Crystal & Space group & System & Method & Remark & Result \\
\hline
cubic TiNbCr$_4$ & F$\bar{4}$3m, No. 216 & - & r²SCAN & - & elastic constant (C11) 322 GPa; elastic constant (C12) 181 GPa; elastic constant (C44) 90.3 GPa \\
hexagonal TmMg$_2$ & P6$_3$/mmc, No. 194 & - & r²SCAN & - & mean Bader basin volume (Tm) 25.3 Å³; mean Bader basin volume (Mg) 19.3 Å³ \\
monoclinic ordered Na$_{1.5}$Li$_{0.5}$PuS$_3$ & C2/m, No. 12 & - & r²SCAN & - & energy above hull 2 meV/atom; cohesive energy 4.11 eV/atom; density 4.69 g/cm³; formation energy with spin-orbit coupling -1.703 eV/atom \\
monoclinic Mg$_2$ZnAl$_3$ & Cm, No. 8 & - & r²SCAN & - & colour CIELAB (L*) 90; colour CIELAB (a*) -2; colour CIELAB (b*) -3; colour CIELAB (C*) 3 \\
monoclinic Ba$_2$Au$_2$In & C2/c, No. 15 & - & r²SCAN & - & mean Bader charge (Ba) 1.21 e; mean Bader charge (Au) -1.05 e; mean Bader charge (In) -0.32 e \\
orthorhombic GaAl$_{14}$Ge & Amm2, No. 38 & - & r²SCAN & - & plasma frequency 9.16 eV; rms Fermi velocity 11.6 ×10⁵ m/s; resistivity times mean free path 7.29 ×10⁻¹⁶ Ω m²; lowest plasma frequency 8.88 eV; highest plasma frequency 9.53 eV; resistivity times mean free path along best axis 7.13 ×10⁻¹⁶ Ω m² \\
Sr3Ca2Pd2 & C2/m & - & r²SCAN & - & theoretical band gap 0.0 eV \\
TlSrI3 & Cmcm, #63 & - & r2SCAN+rVV10 & - & mean electron mass 0.56 electron masses \\
tetragonal InTiMoO$_6$ & P4$_2$nm, No. 102 & - & r2SCAN+U & - & bulk modulus 219 GPa \\
rhombohedral Ca$_5$In$_2$ & R$\bar{3}$m, No. 166 & - & r²SCAN & - & plasmonic quality −ε1/ε2 at 633 nm 0.27; sunlight absorbed by an opaque piece 48 %; daylight through a 10 nm film 34 %; width of hyperbolic range 0.00 eV; mean interband ε2 from 800 to 2500 nm 26 \\
tetragonal Ti$_4$Sn$_2$C & I4/mmm, No. 139 & 119Sn Mössbauer effect & r²SCAN & - & isomer shift against CaSnO3 or SnO2 (Sn) 1.75 mm/s; quadrupole splitting (Sn) 0.21 mm/s; field gradient Vzz (Sn) -2.56 ×10²¹ V/m²; field gradient's asymmetry (Sn) 0.00 \\
monoclinic K$_3$SiTe$_3$ & C2/m, No. 12 & - & r2SCAN+rVV10 & - & bulk modulus 18 GPa \\
Ta3ZnC2 & P63/mmc & - & r²SCAN & - & absorption of a small sphere in water (400 to 700 nm) 12 μm²/μm³; absorption of a small sphere in water (700 to 1350 nm) 3.6 μm²/μm³ \\
Sc4TiRh5 & P4/mmm & - & r²SCAN & metallic, and in good metals electrons carry most of the heat & bulk over shear modulus 3.07; longitudinal sound speed 5.41 km/s; transverse sound speed 2.58 km/s; mean sound speed 2.90 km/s; Debye temperature 341 K; minimum lattice thermal conductivity 0.92 W/(m K) \\
Sr8Pd2Ga & Cm & - & r²SCAN & - & states at the Fermi level 0.54 per eV per atom \\
tetragonal RaLa$_2$FeS$_5$ & I4/mcm, No. 140 & - & r²SCAN & - & distance to the next valence band of its spin 0.06 eV \\